Computed values

cubic HfZr3C4 in Pm-3m was studied in phonons alone in r2SCAN, at 300 K, where its r2SCAN electron mean free path at 300 K equals 23.0 nm.
Within phonons alone in r2SCAN, at 300 K, monoclinic Ba2CaGe2N2 in P21/m is found to have a r2SCAN electron mean free path at 300 K of 10.9 nm.
Within phonons alone in r2SCAN, at 300 K, rhombohedral Sr2Au6Ge3 in R-3c is found to have a r2SCAN electron mean free path at 300 K of 2.6 nm.
Within phonons alone in r2SCAN, at 300 K, β-LiAg in Pm-3m is found to have a r2SCAN electron mean free path at 300 K of 14.2 nm.
hexagonal Th7Ir3 in P63mc was studied in phonons alone in r2SCAN, at 300 K, where its r2SCAN electron mean free path at 300 K equals 1.1 nm.
B19 MgCd was studied in phonons alone in r2SCAN, at 300 K, where its r2SCAN electron mean free path at 300 K equals 21.7 nm.
Within phonons alone in r2SCAN, at 300 K, orthorhombic Ho2Ir5B4 in Fmmm is found to have a r2SCAN electron mean free path at 300 K of 5.3 nm.
Within phonons alone in r2SCAN, at 300 K, tetragonal YAu6Si2 in P4/mmm is found to have a r2SCAN electron mean free path at 300 K of 6.2 nm.